First-principles data

the reaction Ru(dmpd)2* + O* → Ru(CH3C(CH)CHC(CH2)CH3)(dmpd)* + OH* on Ru(0001) precovered with 5.0 O per nm², 1.59 nm² cell, dmpd: 2,4-dimethylpentadienyl | optB88-vdW//rev-vdW-DF2 (remark: the same calculation in rev-vdW-DF2 missed its lab check on clean surfaces' barriers) | activation barrier with respect to the separately adsorbed reactants 1.22 eV
AlAs (F$\bar{4}$3m), under a constant hydrostatic pressure of 4 GPa, in tension along [111], other stresses relaxed, stress and strain counted from the hydrostatic state | r²SCAN | length of the most stretched Al–As bond at 12.5% tensile strain 2.631 Å | length of the most stretched Al–As bond at 15% tensile strain 2.697 Å | length of the most stretched Al–As bond at 17.5% tensile strain 2.773 Å | length of the most stretched Al–As bond at 20% tensile strain 2.862 Å | length of the most stretched Al–As bond at 22.5% tensile strain 2.963 Å
Ta-on-Mo substitutional defect in unsupported monolayer 2H-MoS$_2$ subjected to 2% equibiaxial compression | rev-vdW-DF2 | lowest-energy charge state for a mid-gap Fermi level -1 e
a free-standing (001) film of 2 cation layers cut from monoclinic (P21/c) ZrO2, with 2 × (O replaced by 2 F) on each face per 27 Å² cell | r2SCAN+rVV10 (remark: not checked against measurements; the bare film is only metastable) | reaction energy ΔE$_r$ of the pristine film with HF, releasing H$_2$O, per O replaced by 2 F (negative if favourable) -2.533 eV | ionization energy shift with respect to the bare film (referenced to the bulk band edge, average of both faces) 2.49 eV
aqueous equilibrium [Y(H$_2$PO$_4$)(H$_2$O)$_7$]²⁺ + H$_2$O ⇌ [Y(HPO$_4$)(H$_2$O)$_8$]⁺ + H⁺, ligand, in any protonation state: phosphate | PBE0-D3(BJ)/SMD//B3LYP-D4 with no outer waters and a literature proton hydration energy (remark: the same calculation in ωB97M-V/SMD missed its lab check; the method's mean absolute error on like measurements is 4.1 log units) | pKa value at 25 °C 7.4
In-Ga-O in the amorphous phase (In:Ga at. ratio 1:2), O atom (bonded to 2 In and 1 Ga at 1.89 to 2.10 Å), defect-free, quenched sample 5 | HSE06 on r2SCAN geometries (remark: such values missed their lab check; a learned potential made the glass) | ¹⁷O quadrupole coupling constant (C_Q) 5.24 MHz
non-crystalline HfO$_2$ carrying 6.7 OH per nm² of surface, surface Hf atom (bonded to 6 O, and to O of the adsorbate; 3.1 Å below the adsorbate-free surface's top heavy atom) beside reacted BuPO3H2 (split into C4H10O3P (on Hf) and H (on O)), coverage 0.42 per nm² | PBEsol ΔSCF on r2SCAN+rVV10 geometries (remark: its lab check passed, but had no case like this; one small patch, and a learned potential made the glass; its calibration, in a metal, may not carry over; other products may be lower; less sure for a transition metal in a compound) | Hf 4f7/2 BE (vs. E$_{vac}$ of the adsorbate-free surface, one-point calibration to experiment) 20.65 eV
an N dangling bond (backed by three Ga) with added F near the interface of Al2O3 on Al0.25Ga0.75N(0001), 1.2 Å into the Al0.25Ga0.75N from interface 2, the N face, (000-1), of Al0.25Ga0.75N against Al2O3 | HISS (remark: one site in one model; the site was built around H, so may be tight; a lower structure may be missing; not checked against measurements) | E$_{bind}$ of F (isolated-atom reference, positive = stable against loss of the atom), same charge 0 with and without the atom 2.54 eV | energy gain upon attaching an isolated fluorine atom with the electron chemical potential at the VBM of Al$_{0.25}$Ga$_{0.75}$N 2.54 eV
wz-GaN:Be,Si with 4.17% Be and 4.17% Si as percentages of all cation sites, stress-free, one quasi-random Ga44Be2Si2N48 cell, uniform polarization reversal through the layered hexagonal structure | HSE06 on r2SCAN+rVV10 geometries | calculated band gap E$_g$ (at the transition state) 2.83 eV
bare amorphous Al2O3, C atom (bonded to 2 H, C and Zn) of intact adsorbed ZnEt2, coverage 0.90 per nm² | HSE06 ΔSCF on r2SCAN+rVV10 geometries (remark: its lab check passed, but had no case like this; one small patch, and a learned potential made the glass; at best metastable, as a reacted form is lower; a bond of the surface opens) | C 1s BE (vs. E$_{vac}$ of the adsorbate-free surface, one-point calibration to experiment) 288.94 eV
intermediate in the gas-phase ligand-exchange reaction WH(O)Cl$_3$ + BH$_3$ → WH$_2$(O)Cl$_2$ + BH$_2$Cl, singlet, with both the old and the new bonds | ωB97X-D3(BJ) | entropy relative to the separated reactants at 298 K and 1 bar -151.6 J/(mol K) | tungsten–boron interatomic distance for the additional bond joining the reactants 2.68 Å | Mayer bond order of the extra tungsten–boron bond connecting the two reactant fragments 0.23 | Hirshfeld partial charge summed over the first reactant's atoms 0.14 e
Si(100)-(2×1), with one Cl on each dimer atom, C atom (in C4H12O4Ti; bonded to 3 H and O; one of 4 alike) of reacted Ti(OMe)4 (turned into C4H12ClO4Ti (with Cl from the slab, on Si)), coverage 0.85 per nm² | r2SCAN ΔSCF on r2SCAN+rVV10 geometries (remark: its lab check passed, but had no case like this; other products may be lower) | C 1s BE (vs. E$_{vac}$ of the adsorbate-free surface, one-point calibration to experiment) 291.86 eV
otherwise clean Si(001)-2×1, with one C atom in the nearest like top site that isn't bonded to the site, reaction SiH3* → SiH2* + H* (decomposition of an adsorbed fragment; the group's H moves to a surface Si atom that is three or more bonds from its site) at the two atoms of one dimer (Si-SiH3 and Si-H), 2.36 nm² cell | r2SCAN+rVV10 (remark: a bare dimer is flat rather than buckled in some state) | formed H-Si bond length in the final state (FS) 1.49 Å
amorphous mixed oxide of indium, gallium and zinc in the atomic proportions 1:3:6, Ga atom (bonded to 4 O at 1.81 to 1.92 Å), defect-free, quenched sample 5 | r²SCAN (remark: such values missed their lab check; a learned potential made the glass) | ⁷¹Ga NMR quadrupolar coupling parameter C_Q -19.5 MHz | asymmetry parameter of the nuclear quadrupole interaction 0.75
SiH3 adsorbed on Mo(321) precovered with 5.4 Si per nm², 1.11 nm² cell | rev-vdW-DF2 (remark: an adsorbed state may be short-lived) | adsorbate net charge from Bader charge analysis -0.39 e | adsorption-induced work function change -0.07 eV | highest unscaled harmonic adsorbate frequency ω$_{max}$ 2136 cm-1
short-circuited TiC(111)/Pca2_1-HfO$_2$(001)/TiC(111) heterostructure with each electrode terminated by its C plane, 8 cation planes thick, rock-salt TiC strained to fit the film, single domain, polarization counted from cubic fluorite, planes counted from the interface that the polarization points away from | r2SCAN+rVV10 (remark: not checked against measurements; an electrode reconstructed; an interface reacted) | mean QTAIM charge of the cations in cation plane 7 2.65 e | mean QTAIM charge of the cations in cation plane 8 2.44 e
tetragonal perovskite PbTiO$_3$, Mn$_\text{Ti}$ defect | r²SCAN | Bader charge of the Mn atom in charge state +1 2.02 e | Bader charge of the Mn atom in charge state 0 1.96 e | Bader charge of the Mn atom in charge state -1 1.80 e | Bader charge of the Mn atom in charge state -2 1.51 e
galena (PbS) (Fm$\bar{3}$m), Cr$_\text{i}$ defect | r2SCAN+rVV10 with HSE06 band edges (remark: a lower state may be missing; a charge may not be stable; a further charge may be stable; this method missed its lab check) | most positive stable charge 3 e
monoclinic As$_2$Se$_3$ (P2$_1$/c), Cr$_\text{As}$ defect, on the 4e site with 3 Se neighbours at a mean 2.42 Å | DD-RSH-CAM | r$_{min}$(Cr–Se), charge state q = +1 2.43 Å | magnitude of the Cr displacement from its lattice site for defect charge +1 0.76 Å | r$_{min}$(Cr–Se), charge state q = 0 2.43 Å | magnitude of the Cr displacement from its lattice site for defect charge 0 0.42 Å | r$_{min}$(Cr–Se), charge state q = -1 2.55 Å | magnitude of the Cr displacement from its lattice site for defect charge -1 0.36 Å
one Nb atom on free-standing graphene with a divacancy whose 4 rim atoms are replaced by N and O in turn | HSE06+rVV10 on r2SCAN+rVV10 geometries (remark: not checked against measurements; leaving the opening costs more) | permeation barrier across the sheet, referenced to the lowest-energy site 2.82 eV
MoSi$_2$ (I4/mmm), beryllium diffusion via vacancies, on Si's site, paired with a vacancy of Si, rich limits set by the pure elements or spontaneous vacancies, ignoring other compounds | r²SCAN (remark: this method missed its lab check; may not be converged with the cell's size; diffusion in real samples may be far faster) | Q with thermal equilibrium vacancies (Mo-rich limit) 2.80 eV | Q with thermal equilibrium vacancies (Si-rich limit) 3.50 eV
outward diffusion of N at the stepped Ir(211) surface, the most weakly bound atom of an adsorbed layer of 9.6 N atoms/nm² (7 per cell), with the others left on the surface, from its most stable site up to 2.15 Å deep to that on the surface | r2SCAN+rVV10 + harmonic transition-state theory on rescaled rev-vdW-DF2 geometries and vibrations (remark: not checked against measurements) | common logarithm of the first-order rate constant (s⁻¹) at 200 °C 7.9 | common logarithm of the first-order rate constant (s⁻¹) at 300 °C 8.9 | common logarithm of the first-order rate constant (s⁻¹) at 400 °C 9.5
In-Zn-O in the amorphous phase (In:Zn at. ratio 1:2), In atom (bonded to 6 O; 3.61 Å from the defect) at an O vacancy holding one H (charge -1; as H on metal; the missing O was bonded to 4 Zn; nearest metals Zn at 1.7 Å, Zn at 1.7 Å, Zn at 1.9 Å, Zn at 2.3 Å and Zn at 3.2 Å) | LAK on r2SCAN geometries (remark: such values missed their lab check, which had only other elements; a learned potential made the glass; it may ionize in a larger cell; metals trap two of the electrons, and in HSE06 such forms are almost never as stable as charge +1) | ¹¹⁵In C_Q -147 MHz
(101) surface of α-cristobalite SiO$_2$ with 4.9 Q³ silanols/nm², band of the symmetric Mo-Cl stretch of Cl bonded to Mo (mixed with the Mo-S stretch of SH bonded to Mo; one mode per cell) at the reacting site after the step O-MoCl4* + H2S → O-MoCl3(SH)* + HCl (earlier: MoCl5 binds at O-H and loses Cl as HCl), 1.6 nm² cell | rev-vdW-DF2 (remark: such values missed their lab check in r2SCAN+rVV10; the product may have lower forms) | ν̃_harm 386 cm-1
ZnF$_2$ surface with (110) orientation, ligand transfer F* + SiCl(CH3)3 → Cl* + SiF(CH3)3, which hands Cl to a top Zn atom (originally bonded to 5 F), 1.65 nm² cell | ωB97M-V//r2SCAN+rVV10 (remark: r2SCAN+rVV10 missed its lab check on barriers) | activation energy E$_a$, referenced to the adsorbed state 0.89 eV | saddle-point energy relative to the separated reactants -0.16 eV | E$_a$,rev (from the adsorbed products) 1.03 eV
the reaction Rh(acac)(cod)* → Rh(acac)* + cod* on Rh(211) precovered with 5.6 CH3 per nm², 1.78 nm² cell, acac: acetylacetonate, cod: 1,5-cyclooctadiene | rev-vdW-DF2 (remark: this method missed its lab check on clean surfaces' barriers; the layer rearranges into a higher form than its reference, and a lower one may exist; a lower path may have been missed; DFT didn't follow the whole path) | intrinsic activation energy of the surface step, from the adsorbed reactant 2.95 eV | TS energy vs. gas-phase reactant 1.98 eV
In-Ga-O in the amorphous phase (In:Ga at. ratio 1:5), Ga atom (bonded to 4 O; 3.86 Å from the defect) at an O vacancy (charge 0; the missing O was bonded to 3 Ga; nearest metals Ga at 1.9 Å, Ga at 2.2 Å, Ga at 2.4 Å, Ga at 2.6 Å and Ga at 3.9 Å) | r²SCAN (remark: such values missed their lab check; a learned potential made the glass) | ⁷¹Ga NMR quadrupolar coupling parameter C_Q 20.9 MHz | asymmetry parameter of the nuclear quadrupole interaction 0.40
Mo$_2$C (Pbcn), O$_\text{i}$ diffusion, at the highest saddle for diffusion along [001], O next to 4 Mo and 2 C | r²SCAN | d$_{min}$(O-Mo) 1.97 Å | d$_{min}$(O-C) 2.53 Å | d(O–nearest ideal Mo site) 1.66 Å | O hop length 0.98 Å
the reaction Si3H8* → SiH3SiHSiH3* + H* on Si-terminated Mo3Si(110) precovered with 8.9 Si per nm², 1.35 nm² cell | RPBE//rev-vdW-DF2 (remark: the barrier may be too low, as DFT didn't follow the whole path; the reactant is unbound in this method, so this means little) | intrinsic activation energy of the surface step, from the adsorbed reactant 0.71 eV
a single C adatom on bare InP(110) | rev-vdW-DF2 (remark: the same calculation in r2SCAN+rVV10 missed its lab check on barriers; the adatom is only metastable, as it can enter the surface; the adatom is metastable, as it's lower once it enters or rearranges the surface; it may sink or react before it hops) | E$_a$ for hopping along the fast-diffusion direction 0.853 eV
β-Si3N4(0001) with 6.0 NH2 and 6.0 NH per nm², N atom (in C9H17HfN2; bonded to 2 C and Hf; accepting an H bond from N; one of 2 alike) of the adsorbed product of the step N-H* + HfCp(NMe2)3 → N-Hf(C5H5)(NMe2)2* + HNMe2, coverage 0.67 per nm² | HSE06 ΔSCF on r2SCAN+rVV10 geometries (remark: not checked against measurements; the product may have lower forms) | core-level shift of N 1s, referenced to N bonded to 2 C and Hf in isolated HfCp(NMe2)3, mean of 3 such atoms -0.86 eV
rutile SnO2 (P42/mnm), Sb on Sn's site next to Zn on Sn's site, charge 0, spin 1/2, about Cs symmetry, nucleus: Sb with 6 O at 1.94 to 2.03 Å, part of the defect, 4.99 Å from the atom with the most spin | DD-PBE0 on HSE06 geometries (remark: the isotropic part lacks core polarization) | isotropic ¹²¹Sb hyperfine coupling constant -0.01 MHz | anisotropic ¹²¹Sb hyperfine constant b (A∥ = a + 2b) 0.15 MHz